Simulation summary

ε-cobalt monosilicide by PBEsol+DMFT => largest paramagnetic-state d-shell local moment at long times 0.055 μ_B, max. instantaneous d moment 1.272 μ_B
Sc3Mn2PdGe3 in Amm2 by PBEsol+DMFT (remark: not the ground state) => largest paramagnetic-state d-shell local moment at long times 2.564 μ_B, max. instantaneous d moment 3.008 μ_B
AlMn2Ti in P4/mmm, no. 123, neutral titanium monovacancy, 32-atom host supercell by PBEsol+DMFT => largest paramagnetic-state d-shell local moment at long times 2.532 μ_B, max. instantaneous d moment 2.980 μ_B
Fe2Co5Ni3 in P3m1 by PBEsol+DMFT => largest paramagnetic-state d-shell local moment at long times 1.446 μ_B, max. instantaneous d moment 2.231 μ_B